First-principles data

According to DFT-LDA, FeCoNi4B6 (Cm) (remark: doubtful: it includes the strain energy of another functional's geometry) has a ΔE_mix vs. C2/m CoNi2B3 and C2/m FeNi2B3 of -2.179 meV/atom.